DFT results

monoclinic ZrO₂ (#14), Nb–Sc defect pair (Nb_Zr–Sc_Zr), charge +1, spin 1/2, about C1 symmetry, nucleus: Sc with 7 O at 2.12 to 2.31 Å, part of the defect, 2.2 Å from the atom with the most spin | PBEsol on HSE06 geometries (remark: transition-metal guests' couplings missed their lab check; a lower, rearranged state exists) | isotropic ⁴⁵Sc hyperfine coupling a -8.70 MHz | axial ⁴⁵Sc hyperfine coupling b (A∥ = a + 2b) 0.36 MHz